Formula	Space group	System	Theory	Remark	Result
tetragonal ScZr₂Bi (001) surface	I4̄, #82	-	r2SCAN meta-GGA	-	work function φ 3.53 eV
cubic Zr₃SnO₈	P4̄3m, #215	Cl interstitial	r²SCAN, against HSE06's band edges	-	donor level below the CBM 3.66 eV; acceptor ionisation energy (E_A − E_V) 2.11 eV; deepest defect transition level, from the nearer of the VBM and CBM 2.11 eV
tetragonal La₂MgNi₂	P4/mbm, #127	-	r2SCAN meta-GGA	-	cell volume per atom 22.7 Å³/atom
cubic MgCuIn	F4̄3m, #216	-	r²SCAN+rVV10	-	calculated density 5.69 g/cc; energy above the convex hull of competing phases 54 meV/atom; cohesive energy of the solid 2.94 eV/atom; D(E_F) 0.38 per eV per atom
orthorhombic CuSbSe (100) surface	Pmn2₁, #31	-	r2SCAN meta-GGA	perhaps lowered by a distortion	E_surf 0.36 J m⁻²
orthorhombic PbGaO(BO₃)	Pnma, #62	-	HSE06 hybrid DFT	-	enthalpy of formation -1.96 eV/atom
triclinic MoZn₇Ge₈As₁₂P₄	P1, #1	-	r2SCAN meta-GGA	-	shear modulus 44 GPa; tensile modulus 110 GPa
orthorhombic Th₂Ir₄Ga₃	Cmce, #64	-	phonons alone in r²SCAN, at 300 K	-	r2SCAN electron mean free path at 300 K 3.7 nm
rhombohedral CdZn₇(O₂)₈	R3̄, #148	-	r²SCANh	-	magnetic moment per atom 0.00 μB/atom
orthorhombic Ba₂ZnSn₃	Fmmm, #69	-	r2SCAN meta-GGA	-	cell volume per atom 33.6 Å³/atom
cubic Pr₃Ni₆Si₂	Im3̄m, #229	-	r2SCAN meta-GGA	-	cell volume per atom 16.2 Å³/atom
orthorhombic ScInTe₃ (010) surface	Cmc2₁, #36	-	the study of adsorption in HSE06+D4 (starting from r²SCAN+rVV10's structures)	-	HSE06+D4 adsorption energy of sulfur 0.95 eV
rhombohedral Mg₄ZnSe₅	R3m, #160	-	r²SCAN+rVV10	-	enthalpy of formation -1.32 eV/atom
cubic gadolinium titanate (Gd₂Ti₂O₇)	Fd3̄m, #227	-	r2SCAN meta-GGA	-	cell volume per atom 12.0 Å³/atom
cubic Zr₃Hg (310) surface	Pm3̄n, #223	-	r2SCAN meta-GGA	-	E_surf 1.90 J m⁻²
TmBiTe3	R3m	-	r²SCAN+U+rVV10	-	exfoliation energy normalised by in-plane area 22.5 meV/Å^2; exfoliation energy without dispersion correction 8 meV/Å^2